First-principles data

Crystal	Case	Theory	Remark	Formation energy of the most favorable site in the 0 charge state [eV]
oxygen vacancy (V_O) in a-InGaZnO4	realization no. 8 of the 168-atom cell, electron chemical potential at the CBM, atomic reference ½O2	DD-PBE0	a learned potential made the glass; not checked against measurements	2.33